Computed values

SevenNet-0 (machine-learned potential) gives Mn₃Ga [P6₃/mmc] a volume of 12.0 Å³/atom.